Computed values

Compound	Space group	Case	Theory	Compression modulus [GPa]	experimental value
tetragonal PbSi₅N₈	I4̄	-	PET-OMat-S (machine-learned potential)	213	-
wurtzite GaP	P6₃mc	-	LAK	97	GaP (F-43m): bulk modulus 89.3 GPa
cubic perovskite LiBaH₃	-	-	PBE+D4	39	-
rhombohedral ScGaAl₂O₆	R3	-	MACE-MPA-0 (machine-learned potential)	198	-
orthorhombic ScGaB₂N₄	Amm2	-	MACE-MPA-0 (machine-learned potential)	224	-
monoclinic Ir₂PtNiSi₄	Pm	-	PET-OMat-S (machine-learned potential)	193	-
rhombohedral ScAlGa₂N₄	R3m	-	MACE-MPA-0 (machine-learned potential)	218	-
B6N5P	Cm	-	DFT (PBEsol)	315	-
rhombohedral InGaSe₂	R3m	-	PBE+D3(BJ)	29	-
orthorhombic B₅P₂As₂Sb	Imm2	-	SevenNet-l3i5+D3(BJ) (machine-learned potential)	140	-
beta-PtZr	-	-	DFT (PBEsol)	185	-
orthorhombic MgZnO₂	Cmmm	Cmmm starting geometry, form 1	SevenNet-0 (machine-learned potential)	113	-
trigonal YInAl₂O₆	P3̄m1	-	MACE-MPA-0 (machine-learned potential)	174	-
hexagonal Pd₆GeSi₂	P6̄	-	MACE-MPA-0 (machine-learned potential)	161	-
orthorhombic AuAgAl₄	Cccm	-	PET-OMat-S (machine-learned potential)	87	-
orthorhombic Pb₅SSe₄	Immm	-	PET-MAD-S 1.6 (machine-learned potential)	49	-